Simulation summary

[RPBE+D4] Ni at the Rh(111)/bilayer graphene coincidence interface, one solute in every 0.81 nm², 13:16 surface cells coincident, 13.9° twist, graphene lattice strained by -1.6% and -1.6% (remark: the same calculation in r2SCAN missed its lab check; an idealized interface, with no sites tried inside the graphene; its dispersion energy is unsure; its electronic state is unsure): Rice-Wang change in the work of separation per solute atom (negative if embrittling) (solute on the Rh fracture surface) = -0.04 eV
[DD-PBE0 on HSE06 geometries] alpha-aluminum oxide (space group R-3c), point defect Au_Al, charge 0, spin 1, about C3 symmetry, nucleus: O with 4 Al at 1.85 to 1.97 Å, 4.75 Å from the atom with the most spin, mean of 3 alike: isotropic ¹⁷O hyperfine coupling a = -1.68 MHz, axial ¹⁷O hyperfine coupling b (A∥ = a + 2b) = -0.79 MHz, quadrupole coupling eQVzz/h of ¹⁷O = 2.62 MHz, net spin on the atom (in its Voronoi cell) = 0.008 electrons
[r²SCAN] a-GaZnO (Ga:Zn = 1:5), Zn atom (bonded to 4 O; 3.94 Å from the defect) at an O vacancy holding one H (charge +1; as H on metal; the missing O was bonded to 1 Ga and 2 Zn; nearest metals Ga at 1.7 Å, Zn at 1.9 Å, Zn at 2.1 Å, Ga at 3.2 Å and Zn at 3.2 Å) (remark: not checked against measurements; a learned potential made the glass; without the cell's charged background, about 0.2 eV higher per unit of positive charge; with the core hole its sign may differ): initial-state Zn 1s binding-energy shift (relative to its element's mean in the defect-free film) = 0.05 eV, initial-state Zn 1s binding-energy shift (relative to the same atom without the defect) = 0.15 eV
[r²SCAN] a-InGaO (In:Ga = 1:5), Ga atom (bonded to 4 O; 3.83 Å from the defect) at an O vacancy holding one H (charge +1; as H on metal; the missing O was bonded to 3 Ga; nearest metals Ga at 2.0 Å, Ga at 2.1 Å, Ga at 2.2 Å, In at 3.5 Å and In at 3.7 Å) (remark: not checked against measurements; a learned potential made the glass; without the cell's charged background, about 0.2 eV higher per unit of positive charge; with the core hole its sign may differ): initial-state Ga 1s binding-energy shift (relative to its element's mean in the defect-free film) = 0.00 eV, initial-state Ga 1s binding-energy shift (relative to the same atom without the defect) = 0.08 eV
[r²SCAN on HSE06 geometries] HfZrO4 (HZO) (space group Pc), Y_Zr-N_O complex, polar orthorhombic phase, Hf and Zr in alternate (001) planes, charge +1, spin 1/2, on the O site with 2 Hf and 1 Zr at a mean 2.11 Å, about C1 symmetry, nucleus: Zr with 7 O at 1.99 to 2.26 Å, 2.99 Å from the atom with the most spin: quadrupole coupling eQVzz/h of ⁹¹Zr = -34.0 MHz, net spin on the atom (in its Voronoi cell) = 0.003 electrons
[LAK on r²SCAN geometries] amorphous In-Zn oxide (In:Zn = 2:1), Zn atom (bonded to 4 O; 3.08 Å from the defect) at interstitial H (charge -1; as H on metal; nearest metals In at 1.8 Å, In at 2.0 Å, Zn at 2.9 Å, Zn at 3.1 Å and In at 3.4 Å) (remark: such values missed their lab check; a learned potential made the glass; usually not the lowest form at this charge): quadrupole coupling C_Q of ⁶⁷Zn = 18.2 MHz
[ωB97M-V//r²SCAN+rVV10] LiF(100), ligand transfer F* + Si(CH3)4 → CH3* + SiF(CH3)3, which hands CH3 to a top Li atom (originally bonded to 5 F), 1.18 nm² cell (remark: not checked against measurements): adsorption energy before reaction (negative if bound) = -0.31 eV, reaction energy (from the separated reactants to the separated products) = 1.93 eV, reaction energy (from the separated reactants to the adsorbed products, before desorption) = 2.61 eV
[LAK ΔSCF on r²SCAN geometries] a-GaZnO (Ga:Zn = 2:1), Zn atom (with a share of the trapped electrons; neighbours O at 1.99, 2.10 and 2.35 Å; nearest metal Ga at 2.37 Å; 3.24 Å from the defect) at an O vacancy holding one H (charge -1; as H on metal; the missing O was bonded to 2 Ga and 2 Zn; nearest metals Ga at 1.6 Å, Ga at 2.1 Å, Zn at 2.4 Å, Zn at 3.3 Å and Zn at 3.4 Å) (remark: not checked against measurements; a learned potential made the glass; metals trap two of the electrons; includes a lasting rearrangement of the glass; without the cell's charged background, about 0.2 eV higher per unit of positive charge): core-level Zn 2p binding-energy shift (relative to its element's mean in the defect-free film) = 0.10 eV
[rev-vdW-DF2 on r²SCAN+rVV10 geometries] one Mn atom on free-standing monolayer graphene with a single C vacancy at 2% biaxial stretching (remark: the same calculation in r2SCAN+rVV10 missed its lab check): energy relative to an adatom on the pristine sheet (at its deepest site) = -6.47 eV, energy relative to an adatom on the pristine sheet (at the transition state for passing through) = -4.37 eV
[r²SCAN] V (vanadium) (space group Im-3m), cleavage along the (110) plane, cleaved between atomic layers spaced 2.11 Å apart (remark: r2SCAN probably overstates the clean faces' magnetism): traction (at a rigid opening of 1.4 Å) = 22.0 GPa, traction (at a rigid opening of 1.9 Å) = 13.8 GPa, traction (at a rigid opening of 2.6 Å) = 6.31 GPa, traction (at a rigid opening of 3.6 Å) = 1.89 GPa
[r²SCAN ΔSCF on r²SCAN+rVV10 geometries] pristine molybdenum (110) substrate, Si atom (bonded to 4 Mo of the surface) of reacted SiI4 (split into Si (on Mo) and 4 × I (on Mo)), adsorbate coverage of 0.89 per nm² (remark: its lab check passed, but had no case like this; other products may be lower): core-level Si 2p3/2 binding energy (from the Fermi level, calibrated to one measured line) = 98.10 eV
[optB86b-vdW on r²SCAN geometries] Al3Sc (scandium trialuminide) (space group Pm-3m), Ca dissolved, rich limits from the elemental reference phases or the onset of spontaneous vacancy formation, neglecting secondary compound phases (remark: the same calculation in r2SCAN missed its lab check): equilibrium activation energy of diffusion by Al vacancies, from its most stable site (Al-rich) = 4.87 eV, equilibrium activation energy of diffusion by Al vacancies, from its most stable site (Sc-rich) = 1.67 eV
[r²SCAN molecular dynamics] hydroxylated monoclinic HfO2(001), with 7.6 bridging OH per nm², then modified (OH replaced by F: 5.7 per nm²), recoil ejection of HfF from the surface, 16.4 eV recoil along the outward surface normal applied to HfF as a unit, bridging ligands included, 4 Hf-O, 1 Hf-F and 1 F-Hf surface bonds, Hf 1.16 Å beneath the topmost atom, 1.06 nm² supercell, T = 0 K, single MD trajectory, fragment taken as the kicked atoms with any ligands carried along, less any that detached (remark: may be off, as the trajectory didn't conserve energy well): greatest force pulling the departing fragment back = 6.83 eV/Å, rise of the departing fragment at the greatest force = 2.31 Å
[ωB97X-D3(BJ)] the product complex of the gas-phase ligand exchange Ti(CH3)F3 + Al(CH3)3 → Ti(CH3)2F2 + Al(CH3)2F, singlet: Ti-F distance (bond that the reaction breaks) = 2.04 Å, Ti-F Mayer bond order (bond that the reaction breaks) = 0.38, Al-C distance (bond that the reaction breaks) = 4.13 Å, Al-C Mayer bond order (bond that the reaction breaks) = 0.00, Ti-C distance (bond that the reaction forms) = 2.04 Å, Ti-C Mayer bond order (bond that the reaction forms) = 1.19
[LAK with a full core hole on r²SCAN geometries] non-crystalline In–Ga–Zn oxide with [In]:[Ga]:[Zn] = 2:1:1, O atom (neighbours Ga at 1.87 Å (which has 4 O), Zn at 1.96 Å (4 O), In at 2.21 Å (6 O), In at 2.59 Å (6 O)), melt-quench model no. 7, without defects, 1 eV smearing, energy calibration from the experimental ZnO peak position (remark: such values missed their lab check; a learned potential made the glass): onset of the O K-edge absorption (where the cross-section reaches 0.25 Mb) = 532.03 eV, centroid of the O K-edge absorption (over 528 to 548 eV) = 538.39 eV, peak energy of the O K-edge absorption (1st of 3 peaks) = 533.5 eV, peak energy of the O K-edge absorption (2nd of 3 peaks) = 536.5 eV, peak energy of the O K-edge absorption (3rd of 3 peaks) = 538.5 eV
[ωB97X-D3(BJ)] transition state of the gas-phase protolysis CrO2Cl2 + HN(CH3)2 → CrO2(N(CH3)2)Cl + HCl, singlet-state reaction: Cr-Cl distance (breaking bond) = 3.20 Å, Cr-Cl Mayer bond order (breaking bond) = 0.21, H-N distance (breaking bond) = 1.21 Å, H-N Mayer bond order (breaking bond) = 0.48, Cr-N distance (forming bond) = 1.91 Å, Cr-N Mayer bond order (forming bond) = 0.83
[PBEsol on HSE06 geometries] wurtzite zinc(II) oxide, point defect Ni_Zn, charge 0, spin 1, about Cs symmetry, nucleus: O with 4 Zn at 1.97 to 1.98 Å, 4.95 Å from the atom with the most spin: isotropic ¹⁷O hyperfine coupling a = 3.42 MHz, axial ¹⁷O hyperfine coupling b (A∥ = a + 2b) = -0.56 MHz, quadrupole coupling eQVzz/h of ¹⁷O = -0.23 MHz, net spin on the atom (in its Voronoi cell) = 0.004 electrons
[LAK + Landauer transport] H at the Σ13 (510)[001] symmetric tilt grain boundary in bcc W, interstitial, 1.3 solute atoms per nm² (remark: the same calculation in r2SCAN missed its lab check on pure metals' clean boundaries; may not be converged): specific resistance added to the clean boundary's = -0.057 fΩ m², specific resistance = 0.800 fΩ m², mean electron reflection probability = 38.3 %, Landauer conductance per area = 0.4791 ×10¹⁵ S/m²
[r²SCAN with HSE06 band edges] rutile magnesium fluoride, point defect Ag_i, under the most favourable growth conditions for the dopant, Δμ_Ag = 0 eV relative to the elemental phase (remark: a lower state may be missing; the guest may have taken a host atom's site; not checked against measurements): formation energy with Fermi level at valence band top (charge +1) = -0.68 eV, formation energy with Fermi level at valence band top (charge -1) = 13.84 eV, formation energy with Fermi level in mid gap = 4.06 eV
[RPBE//rev-vdW-DF2] Al(CH3CH(CH2)CH3)Br2 adsorbed on Al-terminated D023-ZrAl3(110) (remark: the same calculation in rev-vdW-DF2 missed its lab check on binding energies): harmonic free energy of adsorption at 10 Pa (200 °C) = 0.42 eV, harmonic free energy of adsorption at 10 Pa (300 °C) = 0.71 eV, harmonic free energy of adsorption at 10 Pa (400 °C) = 0.99 eV
[B3LYP-D4/C-PCM] second intermediate in the aqueous cleavage of the Si-H bond of SiH(SiH3)(OH)-H (a cluster model of silicon) by OH⁻, 3 further explicit waters, etchant at 1 mol/L, associative path; at this point: with the bond broken and a new group on the center: Si-H distance (bond to the leaving group) = 3.457 Å
[GGA-PBEsol] Q³ α-cristobalite SiO2(101) surface (4.9 SiOH nm⁻²), band of the rock of CH3 bonded to C (mixed with the C-C stretch of CH3 bonded to C; the 2nd highest in wavenumber of 3 such; 2 modes per cell) at the reacting site after the step O-HfCl3* + iPrOH → O-HfCl2(OiPr)* + HCl (earlier: HfCl4 binds at O-H and loses Cl as HCl), 1.6 nm² surface cell (remark: not checked against measurements; another conformer than in r2SCAN+rVV10; the product may have lower forms): infrared intensity (per cell, field normal to the surface) = 0.1 km/mol
[r²SCAN+rVV10] AlN:Zn,Zr (16.7 and 16.7 cat%, respectively), layered hexagonal structure with the layers fixed flat, epitaxial constraint: wurtzite-phase (0001), biaxial strain -1%, single quasirandom configuration, Al32Zn8Zr8N48: effective coordination number of N = 3.3, mean bond length of N = 1.857 Å
[r²SCAN] a-InGaO (In:Ga = 3:1), In atom (bonded to 6 O; to 7 O without the defect; 2.42 Å from the defect) at an O vacancy (charge 0; the missing O was bonded to 4 In; nearest metals In at 1.8 Å, In at 2.0 Å, In at 2.4 Å, In at 2.6 Å and In at 3.3 Å) (remark: not checked against measurements; a learned potential made the glass; it may ionize in a larger cell; with the core hole its sign may differ): initial-state In 1s binding-energy shift (relative to its element's mean in the defect-free film) = 0.01 eV, initial-state In 1s binding-energy shift (relative to the same atom without the defect) = 0.16 eV